First-principles data

AgYF4 (No. 166), (11-20) facet, 7.9 Å film
functional: HSE06 hybrid DFT
electron affinity: 2.87 eV

AlWMo2 (No. 44)
functional: EAM (force field)
bulk modulus: 200 GPa

TaSi4C5 (No. 8)
functional: DFT (PBE)
density of states within about 0.4 eV of the Fermi level: 0.249 states/eV per atom

CuLi (No. 123)
functional: DFT-LDA
density of states within about 0.4 eV of the Fermi level: 0.319 states/eV per atom
Drude plasma energy (mean over directions): 7.772 eV
Drude plasma energy (in the basal plane): 8.082 eV
Drude plasma energy (along c): 7.114 eV
resistivity times mean free path, ρλ (mean over directions): 8.183 10⁻¹⁶ Ω m²
resistivity times mean free path, ρλ (in the basal plane): 7.857 10⁻¹⁶ Ω m²

Pd5Cu2 (C2/m)
functional: PET-OMat-S (machine-learned potential)
volume: 14.4 Å³/atom

GaP (gallium phosphide) (No. 156)
functional: DFT (PBE)
theoretical widest gap near the Fermi level: 1.273 eV
theoretical gap between filled and empty levels: 1.273 eV
measured: GaP (cubic, F-43m): band gap 2.26 eV (300 K)

wurtzite zinc selenide, (11-20) facet, 7.9 Å film
functional: DFT (PBEsol)
surface energy: 0.37 J/m2
measured: ZnSe (F-43m): surface energy 0.6 J/m² ((110) face, fracture energy, fracture experiments)

chalcopyrite BeSiAs2, neutral point defect Si_Be, 32-atom cell, from the pure elements
functional: DFT (PBEsol)
formation energy: 2.21 eV